Simulation summary

adsorbed HCp on the (0001) surface of Ti$_{5}$Si$_{3}$ terminated by both silicon and titanium | optB88-vdW//rev-vdW-DF2 (remark: the same calculation in rev-vdW-DF2 missed its lab check; the program warned about an electronic state) | adsorption energy E$_{ads}$ (negative = bound) -2.10 eV | energy of formation from CH$_{4}$(g) and H$_{2}$(g) 3.88 eV